First-principles data

- LaCo4Cu [P-6m2]: r2SCAN bare plasma frequency ωpl 3.97 eV, r.m.s. Fermi speed 3.50 ×10⁵ m/s, ρ0λ product 13.5 ×10⁻¹⁶ Ω m², min. plasma freq. 3.44 eV, maximum plasma frequency 4.87 eV, ρλ product along the best axis 9.98 ×10⁻¹⁶ Ω m²
- V2RhPt5 [Amm2]: r2SCAN bare plasma frequency ωpl 3.26 eV, r.m.s. Fermi speed 2.50 ×10⁵ m/s, ρ0λ product 13.0 ×10⁻¹⁶ Ω m², min. plasma freq. 2.89 eV, maximum plasma frequency 3.49 eV, ρλ product along the best axis 11.9 ×10⁻¹⁶ Ω m²
- LiHg3 [P63/mmc]: r2SCAN bare plasma frequency ωpl 6.53 eV, r.m.s. Fermi speed 11.2 ×10⁵ m/s, ρ0λ product 13.5 ×10⁻¹⁶ Ω m², min. plasma freq. 5.93 eV, maximum plasma frequency 7.58 eV, ρλ product along the best axis 10.4 ×10⁻¹⁶ Ω m²
- AlRh2O6 [P42/mnm]: r2SCAN bare plasma frequency ωpl 1.25 eV, r.m.s. Fermi speed 1.42 ×10⁵ m/s, ρ0λ product 47.4 ×10⁻¹⁶ Ω m², min. plasma freq. 1.23 eV, maximum plasma frequency 1.28 eV, ρλ product along the best axis 43.6 ×10⁻¹⁶ Ω m²
- Sr4MgGa2 [R-3m]: r2SCAN bare plasma frequency ωpl 1.98 eV, r.m.s. Fermi speed 2.79 ×10⁵ m/s, ρ0λ product 40.3 ×10⁻¹⁶ Ω m², min. plasma freq. 1.92 eV, maximum plasma frequency 2.00 eV, ρλ product along the best axis 39.1 ×10⁻¹⁶ Ω m²
- Ti5AgZn6 [Immm]: r2SCAN bare plasma frequency ωpl 2.81 eV, r.m.s. Fermi speed 2.95 ×10⁵ m/s, ρ0λ product 19.9 ×10⁻¹⁶ Ω m², min. plasma freq. 1.61 eV, maximum plasma frequency 3.96 eV, ρλ product along the best axis 10.5 ×10⁻¹⁶ Ω m²
- LaRh2B2 [I4/mmm]: r2SCAN bare plasma frequency ωpl 4.16 eV, r.m.s. Fermi speed 5.84 ×10⁵ m/s, ρ0λ product 17.2 ×10⁻¹⁶ Ω m², min. plasma freq. 3.71 eV, maximum plasma frequency 4.94 eV, ρλ product along the best axis 11.6 ×10⁻¹⁶ Ω m²
- MgTi4Rh5 [P4/mmm]: r2SCAN bare plasma frequency ωpl 4.16 eV, r.m.s. Fermi speed 3.39 ×10⁵ m/s, ρ0λ product 10.1 ×10⁻¹⁶ Ω m², min. plasma freq. 1.76 eV, maximum plasma frequency 4.95 eV, ρλ product along the best axis 7.21 ×10⁻¹⁶ Ω m²
- YAu2ZnAl2 [P-3m1]: r2SCAN bare plasma frequency ωpl 5.92 eV, r.m.s. Fermi speed 7.74 ×10⁵ m/s, ρ0λ product 11.3 ×10⁻¹⁶ Ω m², min. plasma freq. 4.85 eV, maximum plasma frequency 6.39 eV, ρλ product along the best axis 10.0 ×10⁻¹⁶ Ω m²
- YZr2Ga6 [P6/mmm]: r2SCAN bare plasma frequency ωpl 3.70 eV, r.m.s. Fermi speed 5.89 ×10⁵ m/s, ρ0λ product 22.1 ×10⁻¹⁶ Ω m², min. plasma freq. 2.77 eV, maximum plasma frequency 4.08 eV, ρλ product along the best axis 18.3 ×10⁻¹⁶ Ω m²
- V4Co5 [I4/mmm]: r2SCAN bare plasma frequency ωpl 2.12 eV, r.m.s. Fermi speed 1.66 ×10⁵ m/s, ρ0λ product 20.4 ×10⁻¹⁶ Ω m², min. plasma freq. 1.89 eV, maximum plasma frequency 2.50 eV, ρλ product along the best axis 16.3 ×10⁻¹⁶ Ω m²
- Y3Sn2 [P4/mbm]: r2SCAN bare plasma frequency ωpl 2.63 eV, r.m.s. Fermi speed 3.15 ×10⁵ m/s, ρ0λ product 23.4 ×10⁻¹⁶ Ω m², min. plasma freq. 1.50 eV, maximum plasma frequency 3.04 eV, ρλ product along the best axis 17.5 ×10⁻¹⁶ Ω m²
- tetragonal CeC2 [I4/mmm]: r2SCAN bare plasma frequency ωpl 3.16 eV, r.m.s. Fermi speed 3.12 ×10⁵ m/s, ρ0λ product 18.5 ×10⁻¹⁶ Ω m², min. plasma freq. 2.50 eV, maximum plasma frequency 4.18 eV, ρλ product along the best axis 11.5 ×10⁻¹⁶ Ω m²
- Sr6AgN [C2/m]: r²SCAN+rVV10 bare plasma frequency ωpl 2.03 eV, r.m.s. Fermi speed 3.24 ×10⁵ m/s, ρ0λ product 41.8 ×10⁻¹⁶ Ω m², min. plasma freq. 1.41 eV, maximum plasma frequency 2.54 eV, ρλ product along the best axis 27.3 ×10⁻¹⁶ Ω m²
- Fe3Pd4 [C2/m]: r2SCAN bare plasma frequency ωpl 5.13 eV, r.m.s. Fermi speed 5.16 ×10⁵ m/s, ρ0λ product 12.5 ×10⁻¹⁶ Ω m², min. plasma freq. 4.88 eV, maximum plasma frequency 5.58 eV, ρλ product along the best axis 10.8 ×10⁻¹⁶ Ω m²
- Ta3MnFe2 [Cmmm]: r2SCAN bare plasma frequency ωpl 3.85 eV, r.m.s. Fermi speed 3.79 ×10⁵ m/s, ρ0λ product 14.2 ×10⁻¹⁶ Ω m², min. plasma freq. 3.65 eV, maximum plasma frequency 3.96 eV, ρλ product along the best axis 13.1 ×10⁻¹⁶ Ω m²
- MgHfZrIn [P4/nmm]: r2SCAN bare plasma frequency ωpl 2.82 eV, r.m.s. Fermi speed 3.16 ×10⁵ m/s, ρ0λ product 20.6 ×10⁻¹⁶ Ω m², min. plasma freq. 2.63 eV, maximum plasma frequency 2.91 eV, ρλ product along the best axis 20.1 ×10⁻¹⁶ Ω m²
- MgZnSi [Pnma]: r2SCAN bare plasma frequency ωpl 3.20 eV, r.m.s. Fermi speed 5.49 ×10⁵ m/s, ρ0λ product 28.6 ×10⁻¹⁶ Ω m², min. plasma freq. 2.92 eV, maximum plasma frequency 3.57 eV, ρλ product along the best axis 24.7 ×10⁻¹⁶ Ω m²
- YMg2Zn10 [Fmmm]: r2SCAN bare plasma frequency ωpl 5.14 eV, r.m.s. Fermi speed 8.70 ×10⁵ m/s, ρ0λ product 17.4 ×10⁻¹⁶ Ω m², min. plasma freq. 4.47 eV, maximum plasma frequency 6.14 eV, ρλ product along the best axis 12.8 ×10⁻¹⁶ Ω m²
- Hf2Au2Zn15 [R-3m]: r2SCAN bare plasma frequency ωpl 4.07 eV, r.m.s. Fermi speed 6.39 ×10⁵ m/s, ρ0λ product 20.0 ×10⁻¹⁶ Ω m², min. plasma freq. 4.06 eV, maximum plasma frequency 4.07 eV, ρλ product along the best axis 19.8 ×10⁻¹⁶ Ω m²
- Ba3Rh4Ge16 [I4/mmm]: r2SCAN bare plasma frequency ωpl 3.07 eV, r.m.s. Fermi speed 3.98 ×10⁵ m/s, ρ0λ product 22.3 ×10⁻¹⁶ Ω m², min. plasma freq. 2.47 eV, maximum plasma frequency 3.34 eV, ρλ product along the best axis 19.1 ×10⁻¹⁶ Ω m²
- ScHfSnC [P63mc]: r2SCAN bare plasma frequency ωpl 3.81 eV, r.m.s. Fermi speed 6.30 ×10⁵ m/s, ρ0λ product 22.2 ×10⁻¹⁶ Ω m², min. plasma freq. 1.19 eV, maximum plasma frequency 4.59 eV, ρλ product along the best axis 15.4 ×10⁻¹⁶ Ω m²
- Fe14ZnGe [Cmmm]: r2SCAN bare plasma frequency ωpl 4.50 eV, r.m.s. Fermi speed 4.52 ×10⁵ m/s, ρ0λ product 13.4 ×10⁻¹⁶ Ω m², min. plasma freq. 4.14 eV, maximum plasma frequency 4.84 eV, ρλ product along the best axis 10.6 ×10⁻¹⁶ Ω m²
- Y4SiSbTe2 [P2/m]: r²SCAN+rVV10 bare plasma frequency ωpl 3.47 eV, r.m.s. Fermi speed 7.11 ×10⁵ m/s, ρ0λ product 29.3 ×10⁻¹⁶ Ω m², min. plasma freq. 3.31 eV, maximum plasma frequency 3.63 eV, ρλ product along the best axis 28.0 ×10⁻¹⁶ Ω m²
- Mg2Au2Sn [P4/mbm]: r2SCAN bare plasma frequency ωpl 6.84 eV, r.m.s. Fermi speed 11.3 ×10⁵ m/s, ρ0λ product 12.4 ×10⁻¹⁶ Ω m², min. plasma freq. 6.63 eV, maximum plasma frequency 7.23 eV, ρλ product along the best axis 11.3 ×10⁻¹⁶ Ω m²
- VMoCo6 [P-6m2]: r2SCAN bare plasma frequency ωpl 2.83 eV, r.m.s. Fermi speed 3.47 ×10⁵ m/s, ρ0λ product 25.8 ×10⁻¹⁶ Ω m², min. plasma freq. 2.65 eV, maximum plasma frequency 3.17 eV, ρλ product along the best axis 19.0 ×10⁻¹⁶ Ω m²
- Ti4SiC2 [Cmcm]: r2SCAN bare plasma frequency ωpl 3.29 eV, r.m.s. Fermi speed 3.49 ×10⁵ m/s, ρ0λ product 16.4 ×10⁻¹⁶ Ω m², min. plasma freq. 2.66 eV, maximum plasma frequency 4.25 eV, ρλ product along the best axis 9.92 ×10⁻¹⁶ Ω m²
- PrFeSi [P4/nmm]: r2SCAN bare plasma frequency ωpl 2.01 eV, r.m.s. Fermi speed 2.15 ×10⁵ m/s, ρ0λ product 29.6 ×10⁻¹⁶ Ω m², min. plasma freq. 1.85 eV, maximum plasma frequency 2.30 eV, ρλ product along the best axis 23.7 ×10⁻¹⁶ Ω m²
- AgTi2S4 [C2/m]: r2SCAN bare plasma frequency ωpl 2.66 eV, r.m.s. Fermi speed 3.06 ×10⁵ m/s, ρ0λ product 22.5 ×10⁻¹⁶ Ω m², min. plasma freq. 1.47 eV, maximum plasma frequency 3.14 eV, ρλ product along the best axis 16.6 ×10⁻¹⁶ Ω m²
- La2InGa3 [Fmmm]: r2SCAN bare plasma frequency ωpl 3.54 eV, r.m.s. Fermi speed 5.18 ×10⁵ m/s, ρ0λ product 21.1 ×10⁻¹⁶ Ω m², min. plasma freq. 3.04 eV, maximum plasma frequency 3.87 eV, ρλ product along the best axis 18.0 ×10⁻¹⁶ Ω m²
- KAg2HfCl8 [P-1]: r²SCAN+rVV10 bare plasma frequency ωpl 1.38 eV, r.m.s. Fermi speed 3.72 ×10⁵ m/s, ρ0λ product 96.0 ×10⁻¹⁶ Ω m², min. plasma freq. 0.06 eV, maximum plasma frequency 2.39 eV, ρλ product along the best axis 32.1 ×10⁻¹⁶ Ω m²
- Sc4Al3Sn [Pmm2]: r2SCAN bare plasma frequency ωpl 3.01 eV, r.m.s. Fermi speed 3.04 ×10⁵ m/s, ρ0λ product 17.5 ×10⁻¹⁶ Ω m², min. plasma freq. 2.37 eV, maximum plasma frequency 3.82 eV, ρλ product along the best axis 11.0 ×10⁻¹⁶ Ω m²